First-principles data

Formula; Symmetry; Theory; Remark; Energy of mixing from LiF and LiCl in the Fm-3m structure [meV/atom]
cubic Li4ClF3; Pm-3m; PBEsol+D3; doubtful: it includes the strain energy of another functional's geometry; 172.7